Calculated properties

With PBEsol, we obtain for CsRb3C4N4 (space group Fmm2) a ΔE_f of -0.22 eV per atom.

With r²SCAN+SOC, we obtain for NbSi2C3 (space group P63mc) a ΔE_f of -0.08 eV per atom.

With RPA@r²SCAN, we obtain for KNaSbH (space group P3m1) a ΔE_f of -0.35 eV per atom.

Calculations on Ta2VFeCo2 (space group C2/m) with rVV10 (remark: doubtful: it includes the strain energy of another functional's geometry) yield a ΔE_f of -0.26 eV per atom.

Calculations on MgRh2CuB (space group P4/mmm) with r²SCAN yield a ΔE_f of -0.38 eV per atom.

With rev-vdW-DF2, we obtain for Ge4SSeTe2 (space group R3m) a ΔE_f of -0.24 eV per atom.

Calculations on Cd3In3P3SeS2 (space group Cm) with r²SCAN yield a ΔE_f of -0.58 eV per atom.

Calculations on YScP2 (space group R-3m) with r²SCAN yield a ΔE_f of -1.77 eV per atom.

With rev-vdW-DF2, we obtain for InGaTe2 (space group Cm) a ΔE_f of -0.26 eV per atom.

Calculations on WV2C2Si (space group P63/mmc) with r²SCAN yield a ΔE_f of -0.33 eV per atom.

Calculations on HfW3Se7Te (space group P3m1) with mBEEF (remark: doubtful: it includes the strain energy of another functional's geometry) yield a ΔE_f of -0.54 eV per atom.

With HSE06, we obtain for CaMnSn (space group P4/nmm) (remark: not the ground state) a ΔE_f of -0.48 eV per atom.

Calculations on MgCdSSe (space group P63mc) with AM05 yield a ΔE_f of -0.92 eV per atom.

With PBEsol, we obtain for Cs2CaCdP2 (space group P-4m2) a ΔE_f of -0.64 eV per atom.

Calculations on BaPbSe2 (space group P63/mmc) with SCAN yield a ΔE_f of -1.42 eV per atom.

With MACE-MPA-0 (machine-learned potential), we obtain for CuPdP (space group P4/nmm) a ΔE_f of -0.19 eV per atom.

With PBEsol, we obtain for Cd4Hg2S3Se3 (space group Cm) a ΔE_f of -0.46 eV per atom.

With rev-vdW-DF2, we obtain for BaSrZn2In2 (space group P-3m1) a ΔE_f of -0.38 eV per atom.

Calculations on Pt6Ge2Si (space group P-62m) with r²SCAN (remark: doubtful: it includes the strain energy of another functional's geometry) yield a ΔE_f of -0.47 eV per atom.

With PBEsol, we obtain for Rb2PdF3Br (space group Amm2) a ΔE_f of -1.94 eV per atom.

With PBEsol, we obtain for CdPbS2 (space group P4/mmm) a ΔE_f of -0.48 eV per atom.

With PBEsol, we obtain for Mg2HgZnTe2S2 (space group Fmm2) a ΔE_f of -0.71 eV per atom.

Calculations on ZrRuPtZn (space group Pmmm) with HSE06 yield a ΔE_f of -0.82 eV per atom.

Calculations on HfTiSi (space group P4/nmm) with HSE06 (remark: doubtful: it includes the strain energy of another functional's geometry) yield a ΔE_f of -0.78 eV per atom.

With PBEsol, we obtain for Ca2Ga3Al (space group Cm) a ΔE_f of -0.49 eV per atom.

With optB88-vdW, we obtain for Sn2Pb3Se2Te3 (space group R3m) (remark: doubtful: it includes the strain energy of another functional's geometry) a ΔE_f of -0.44 eV per atom.

As measured, AlPO4 (berlinite, P3121) has a formation enthalpy of -1733.9 kJ/mol, or -2.9951 eV/atom (single crystal, 298 K). Calculations on AlPO4 (space group P21) with HSE06 yield a ΔE_f of -2.78 eV per atom.

With PET-MAD-S 1.6+D3(BJ) (machine-learned potential), we obtain for SrCaAsBr (space group R3m) a ΔE_f of -1.93 eV per atom.

Calculations on Sn2SeS3 (space group R-3m) with optPBE-vdW yield a ΔE_f of -0.46 eV per atom.

With PBEsol, we obtain for CsKRbIrH6 (space group F-43m) a ΔE_f of -0.38 eV per atom.

With PBEsol, we obtain for Mo2SnN (space group R3m) a ΔE_f of -0.12 eV per atom.

With PET-MAD-S 1.6 (machine-learned potential), we obtain for Ru4RhPt (space group P-6m2) a ΔE_f of 0.01 eV per atom.